First-principles data

We ran r2SCAN+rVV10 on C14H12Br2N8O4Pd (P-1) and found that its energy above the convex hull is 190 meV atom⁻¹, its atomisation energy per atom is 4.98 eV atom⁻¹ and its theoretical density is 2.33 g cm⁻³. We ran DFT-r2SCAN on Sc8Ge3PSe4 (R-3m) and found that its phosphorus 3p occupation number per atom is 4.1, its barycentre of the filled part of the P 3p band referenced to the Fermi energy is -3.25 eV, its selenium 4p occupation number per atom is 4.8 and its barycentre of the filled part of the Se 4p band referenced to the Fermi energy is -4.45 eV. We ran DFT-r2SCAN on Zr2CoAs (P21/m) and found that its mean net atomic charge of Zr from Bader analysis is 1.47 e, its mean net atomic charge of Co from Bader analysis is -1.39 e and its mean net atomic charge of As from Bader analysis is -1.54 e. When Pb5TeO8 (P21/c) is calculated with DFT-r2SCAN, the mean net atomic charge of Pb from Bader analysis is 1.33 e, the mean net atomic charge of Te from Bader analysis is 3.38 e and the mean net atomic charge of O from Bader analysis is -1.25 e. When Hf2CoRh (Fm-3m) is calculated with DFT-r2SCAN, the DOS at E_F with SOC is 0.47 per eV per atom and the cohesive energy including spin-orbit coupling is 6.11 eV atom⁻¹. We ran DFT-r2SCAN on yttrium selenide fluoride (R-3m) and found that its heat of formation is -3.18 eV atom⁻¹. When YFe3CoB (P6/mmm) is calculated with DFT-r2SCAN, the 4d-projected local density of states at the Fermi level per eV per yttrium atom is 0.31, the 3d-projected local density of states at the Fermi level per eV per iron atom is 0.43, the 3d-projected local density of states at the Fermi level per eV per cobalt atom is 0.45 and the 2p-projected local density of states at the Fermi level per eV per boron atom is 0.12. We ran DFT-HSE06 on AgInSn2Br6 (R3) and found that its calculated direct band gap is 2.39 eV, its calculated E_gap with SO coupling is 2.28 eV and its calculated spin-orbit-corrected direct band-gap energy is 2.28 eV. When MgPdSn (F-43m) is calculated with DFT-r2SCAN, the imaginary part of the interband dielectric function at 0.5 eV is 49, the imaginary part of the interband dielectric function at 0.75 eV is 32, the imaginary part of the interband dielectric function at 1 eV is 17, the imaginary part of the interband dielectric function at 1.25 eV is 7.2, the imaginary part of the interband dielectric function at 1.5 eV is 4.1 and the imaginary part of the interband dielectric function at 2 eV is 1.9. We ran r2SCAN+rVV10 on Zr3Sn2S8 (C2/m) and found that its elastic modulus c46 is 3.1 GPa. When La5Ga2Bi (I4/mcm) is calculated with DFT-r2SCAN, the Ga magnetic moment is -0.04 μ_B. When the 193Ir Mössbauer spectrum of WNi2Ir2 (C2/m) is calculated with DFT-r2SCAN, the Ir isomer shift δ (vs. Ir metal) is 0.88 mm/s. When LiSr3TcO6 (R-3c) is calculated with DFT-r2SCAN, the zz component of the O electric-field-gradient tensor in its principal axis system is 4.22 ×10²¹ V/m², the η of the EFG at O is 0.08, the unsigned quadrupole coupling constant (QCC) of O is 2.61 MHz and the maximum oxygen nuclear quadrupole resonance (NQR) frequency is 0.782 MHz. When 6R-plumbous iodide is calculated with r2SCAN+rVV10 shifted to the HSE06 gap, the refractive index in the long-wavelength limit is 2.44, the ε_inf is 5.98, the n(589 nm) is 2.63, the optical anisotropy Δn in the long-wavelength limit is 0.039, the birefringence Δn at 589 nm is 0.055 and the constringence is 10. In experiments on PbI2 (P-3m1), the refractive index is 2.7 and the electronic permittivity is 6.1 (in the basal plane, infrared reflectivity). We ran DFT-r2SCAN on CsZnBP2O8 (P-1) and found that its B/G is 2.01, its longitudinal sound velocity is 4.06 km s⁻¹, its transverse speed of sound is 2.22 km s⁻¹, its average speed of sound is 2.48 km s⁻¹, its Debye characteristic temperature is 303 K and its minimum lattice thermal conductivity is 0.80 W/mK. We ran DFT-r2SCAN on Ba2Pd6ZnIn (R-3) and found that its ρλ along the worst axis is 42.1 ×10⁻¹⁶ Ω m².